DFT results

CoAl₅ (space group P3̄m1, #164) by DFT (PBEsol) => DOS near E_F (about ±0.2 eV) 0.456 states/eV per atom, spin polarisation near the Fermi level -16.40 %, maximum spin magnetic moment on a single atom 0.578 Bohr magnetons